Simulation summary

formula & space group & case & method & remark & result \\
\hline
Ta2MoAu & Fm-3m & - & HSE & - & lowest optical phonon at the zone centre (negative if imaginary) 118.2 cm⁻¹ \\
K5NaO2Po & P4/mmm & - & GGA-PBEsol & doubtful & hole mass (harmonic mean over directions) 2.429 m_e \\
Sn2TiSe4S2 & C2/m, #12 & - & r2SCAN+D3(BJ) & without LO-TO splitting & highest zone-center phonon 325 cm-1 \\
ZrCu2Ge & P63/mmc, #194 & - & r²SCAN & - & density 7.984 g/cm³; mean distance to the nearest neighbour 2.543 Å; lattice constant a 4.098 Å; lattice constant c 8.320 Å; mean distance from the Ge site to its 6 nearest neighbours 2.491 Å \\
NaMgAs & F-43m, #216 & - & mTASK & - & calculated smallest direct gap 3.171 eV \\
V4Ta & R-3m, #166 & - & WC & - & calculated band gap 0.00 eV \\
Ag2AlGaSe2Te2 & C2, #5 & - & HSE & - & lowest optical phonon at the zone centre (negative if imaginary) 28.18 cm⁻¹ \\
In8P7As & F-43m, #216 & - & GFN1-xTB (tight binding) & - & Vickers hardness (empirical estimate) 3.611 GPa; longitudinal speed of sound in a polycrystal 4.562 km/s; transverse speed of sound in a polycrystal 2.258 km/s; elastic Debye temperature 252.2 K \\
Rb2LiYCl6 & Fm-3m, #225 & - & SevenNet-l3i5 (machine-learned potential) & - & volume 28.8 Å³/atom \\
TiGa & Cmcm, #63 & - & RPA@r2SCAN & - & formation energy -0.47 eV/atom \\
Au3Ag4 & Immm, #71 & +3.6% uniaxial strain along [010], other dimensions held & MACE-MPA-0 (machine-learned potential) & - & energy relative to the unstrained cell 8.009 meV/atom; uniaxial stress, positive in tension 3.772 GPa \\
Hg4CdSe2Te3 & Imm2, #44 & - & PET-OMat-S (machine-learned potential) & - & formation energy -0.24 eV/atom \\
Zr4VWN6 & C2/m, #12 & - & HSE & not the ground state & magnetic moment 0.22 μB/atom \\
RbLiMoO4 & I-4 & - & r2SCAN+D3(BJ)-ATM & doubtful & hole mass (harmonic mean over directions) 4.989 m_e \\
Ba2LaRuO6 & R-3 & +0.75% biaxial strain in the (0001) plane & PBEsol+DMFT & not the ground state & largest lasting moment of a d shell in the paramagnet 2.394 μB; largest instantaneous moment of a d shell 2.704 μB \\
CuSiP2 & P-4m2 & - & HSE & doubtful: it includes the strain energy of another functional's geometry & formation energy -0.15 eV/atom \\